First-principles data

With HSE06, we obtain for a nitrogen substitutional on tellurium in cubic ordered CdTe0.75Se0.25 in #215 a (0/-1) level relative to the valence band maximum of 0.08 eV and a (0/-1) level's depth below the conduction band minimum of 1.36 eV. Calculations on the hydrogen interstitial in chalcopyrite Ga0.5Al0.5P with r²SCAN with HSE06 band edges yield a (+1/-1) level relative to the valence band maximum of 1.20 eV and a (+1/-1) level's depth below the conduction band minimum of 1.08 eV. With PBE0, we obtain for a strontium substitutional on hafnium adjacent to a tantalum substitutional on hafnium in polar orthorhombic HfO2 in #29 (remark: some electrons of Sr_Hf–Ta_Hf(-6) may be the host's own; Sr_Hf–Ta_Hf(-6) may not be converged; Sr_Hf–Ta_Hf(-7) may not be converged; some electrons of Sr_Hf–Ta_Hf(-7) may be the host's own) a (-6/-7) level relative to the valence band maximum of 6.35 eV. Calculations on the hydrogen interstitial in orthorhombic InAsSe3 in #36 with HSE06 yield a (+1/-1) level relative to the valence band maximum of 0.83 eV and a (+1/-1) level's depth below the conduction band minimum of 0.39 eV. Calculations on Al on Zn's site next to a vacancy of Zn in zinc-blende ZnS in F-43m with HSE06 (remark: the host may rearrange around Al_Zn–v_Zn(+1)) yield a (+1/-1) level relative to the valence band maximum of 0.61 eV and a (+1/-1) level's depth below the conduction band minimum of 2.76 eV. With r²SCAN with HSE06 band edges, we obtain for interstitial Li in rock-salt ScN in Fm-3m a (+1/0) level relative to the valence band maximum of 0.92 eV and a (+1/0) level's depth below the conduction band minimum of 0.00 eV. Calculations on Ca on Ga's site in Ca3Ga2P4 in C2/c with r²SCAN with HSE06 band edges yield a (0/-1) level relative to the valence band maximum of 0.01 eV and a (0/-1) level's depth below the conduction band minimum of 1.67 eV. Calculations on a magnesium substitutional on silicon adjacent to an oxygen-site vacancy in low quartz (SiO2) with r2SCAN yield a (+1/0) level relative to the valence band maximum of 0.73 eV, a (0/-1) level relative to the valence band maximum of 3.99 eV and a (-1/-2) level relative to the valence band maximum of 4.48 eV.